* barium–arsenic complex in 30 nm thick Ga₂₄In₁₂N₃₆: VASP (PBE+U) defect energy level relative to the valence band maximum 1.467 eV, electron-capture barrier energy 0.0149 eV
* Ba impurity in GaN: VASP (PBE+U) defect energy level relative to the valence band maximum 1.216 eV, hole capture barrier height 0.321 eV, log₁₀ C_p -9.07 cm³/s, radiative capture coefficient C_n 0.0803 10⁻¹³ cm³/s